| Compound | Symmetry | System | Theory | Remark | Calculated band gap [eV] | measured |
|---|---|---|---|---|---|---|
| AuPtCa$_{2}$ | P2$_{1}$/m, monoclinic | (010) facet, 8.8 Å film | HSE06 hybrid DFT | - | 0.00 | - |
| Sn$_{6}$Fe$_{4}$Mg | I-42m, tetragonal | - | PBEsol+DMFT | - | 0.00 | - |
| CoAl6Ge2 | P-62m | - | DFT-LDA | - | 0.00 | - |
| MoTi$_{2}$HfN$_{4}$ | P-3m1, trigonal | (11-20) facet, 7.3 Å film | DFT (PBEsol) | - | 0.00 | - |
| SnCo$_{3}$Nb$_{2}$ | - | (10-10)-oriented film, about 9 Å thick (on the ordered crystal's own axes), with Ni for the outermost Co | HSE03+SOC | - | 0.00 | - |
| BiIn$_{3}$Te$_{4}$ | I4/mmm, tetragonal | (100) facet, 12.5 Å film | HISS | - | 0.00 | - |
| Ga$_{4}$Ca$_{3}$Si$_{2}$ | C2/m, monoclinic | - | HISS | - | 0.00 | - |
| BiPO$_{4}$ | Cmcm, orthorhombic | (100) facet, 10.5 Å film | HSEsol | - | 4.61 | bulk BiPO4 (phase not stated): band gap 3.85 eV |
| MgB | R-3m, rhombohedral | (11-20) facet, 4.7 Å film | HSE06 hybrid DFT | - | 0.00 | - |
| Au$_{6}$Pd$_{2}$Ta | C2/m, monoclinic | - | DFT (PBEsol) | - | 0.00 | - |
| Ga$_{3}$NAsSb | Imm2, orthorhombic | (100) facet, 5.6 Å film | HISS | - | 0.32 | - |
| AlGa$_{2}$NP$_{2}$ | I-4m2, tetragonal | (100) facet, 7.3 Å film | HSE06 hybrid DFT | - | 1.48 | - |
| YScGe2 | Pmc21 | (010) surface, 5.6 Å film | r2SCAN+D3(BJ)-ATM | - | 0.00 | - |
| NiFe$_{5}$ | C2/m, monoclinic | (010) facet, 14.6 Å film | HSE03 | not the ground state | 0.00 | - |
| Hf$_{5}$C$_{4}$N | - | (100)-oriented film, about 11 Å thick ({310} on the underlying cubic axes), with Si for the outermost C | HSE06 hybrid DFT | - | 0.00 | - |
| Mg$_{2}$SeTe | R-3m, rhombohedral | (11-20) facet, 6.0 Å film | SCAN | - | 0.34 | - |